Simulation summary

Crystal, Space group, Case, Method, Remark, Result
MgSc2Pd4Sn, R-3m, "(11-20) surface, 6.8 Å film", DFT-HSE06, -, work function 4.09 eV
Ga6NiCo5, -, "(010) film, about 12 Å thick ({110} on the underlying cubic axes)", DFT-HSE06, doubtful, work function 4.51 eV
Hf3S2SeTe3, P31m, "sheet, 1 layer", DFT (LDA), doubtful: it includes the strain energy of another functional's geometry, formation energy per atom -1.12 eV/atom
Cu2TiGe, P4/mmm, -, DFT-HSE06, -, electronic density of states near the Fermi level (within about 0.4 eV) 0.378 states/eV per atom
Ca2MoO5, C2, "(100) surface, 8.6 Å film", MGGAC, -, ionization energy 5.56 eV
ScBN2(11-20) surface, P3m1, 4.6 Å film, DFT-PBEsol, -, calculated band gap Eg 1.39 eV
CuTa5(110) surface, C2/m, 6.4 Å film, HSE12s, doubtful: it includes the strain energy of another functional's geometry, E_surf 2.82 J/m2
In2Ti6N(111) surface, Fm-3m, 19.1 Å film, r²SCAN+SOC, -, work function 4.53 eV